Au1 Ba4 Pt1 (C2/c, monoclinic) | r2SCAN+rVV10 | EFG Vzz (Pt): -2.61 ×10²¹ V/m² | Pt-site field-gradient asymmetry parameter: 0.17 | EFG Vzz (Au): 3.23 ×10²¹ V/m² | Au-site field-gradient asymmetry parameter: 0.44 | Au quadrupolar coupling magnitude: 42.8 MHz | frequency of the uppermost Au NQR line: 22.1 MHz
H13 Mg4 Na1 Os2 (P63/mmc, hexagonal) | r²SCAN | EFG Vzz (Os): 1.67 ×10²¹ V/m² | Os-site field-gradient asymmetry parameter: 0.00
Ca2 Ir1 O6 Ti1 (P21/c, monoclinic) | r²SCAN | EFG Vzz (Ir): -3.87 ×10²¹ V/m² | Ir-site field-gradient asymmetry parameter: 0.68 | Ir quadrupolar coupling magnitude: 76.3 MHz | frequency of the uppermost Ir NQR line: 41.0 MHz
Br6 Cs2 Hg1 Ta1 (Pmmn, orthorhombic) | r2SCAN+rVV10 | EFG Vzz (Hg): 3.39 ×10²¹ V/m² | Hg-site field-gradient asymmetry parameter: 0.10
SrCuAuSn2 (I-4m2) | r²SCAN | EFG Vzz (Au): -2.73 ×10²¹ V/m² | Au-site field-gradient asymmetry parameter: 0.00 | Au quadrupolar coupling magnitude: 36.1 MHz | frequency of the uppermost Au NQR line: 18.1 MHz
Ti2PtCu2AuZn2 (P-4m2) | r²SCAN | EFG Vzz (Pt): -0.28 ×10²¹ V/m² | Pt-site field-gradient asymmetry parameter: 0.00
Fe1 Pt4 (I4/m, tetragonal) | r²SCAN | EFG Vzz (Pt): -3.11 ×10²¹ V/m² | Pt-site field-gradient asymmetry parameter: 0.79
HoAu2 (I4/mmm) | r²SCAN | EFG Vzz (Au): -12.1 ×10²¹ V/m² | Au-site field-gradient asymmetry parameter: 0.00 | Au quadrupolar coupling magnitude: 160 MHz | frequency of the uppermost Au NQR line: 79.8 MHz
Pt1 Ti2 V1 (P42/mmc, tetragonal) | r²SCAN | EFG Vzz (Pt): 6.30 ×10²¹ V/m² | Pt-site field-gradient asymmetry parameter: 0.23
As1 Au1 I6 Na2 (R3, rhombohedral) | r2SCAN+rVV10 | EFG Vzz (Au): 40.6 ×10²¹ V/m² | Au-site field-gradient asymmetry parameter: 0.00 | Au quadrupolar coupling magnitude: 538 MHz | frequency of the uppermost Au NQR line: 269 MHz
Ir1 Ni3 V1 (Cm, monoclinic) | r²SCAN | EFG Vzz (Ir): -10.4 ×10²¹ V/m² | Ir-site field-gradient asymmetry parameter: 0.11
In1 Ir2 Ti2 (P4/mbm, tetragonal) | r²SCAN | EFG Vzz (Ir): 10.6 ×10²¹ V/m² | Ir-site field-gradient asymmetry parameter: 0.35